formula & case & method & remark & ΔE_seg of the lowest-energy segregation site vs. the most stable bulk Mo site (negative = favourable) [eV] \\
\hline
C solute at the Σ19(116)[1-10] symmetric tilt GB in bcc Mo & areal solute density 1.63 atoms/nm² & PBEsol & the same calculation in r2SCAN missed its lab check & -2.54 \\